1. CH4N2Se (P4/nmm), at 2 GPa: M08-SO calculated smallest direct gap 6.956 eV
2. W<sub>3</sub>MoO<sub>12</sub> (I4mm), external pressure of 3 GPa: hybrid DFT (HSE06) calculated smallest direct gap 1.496 eV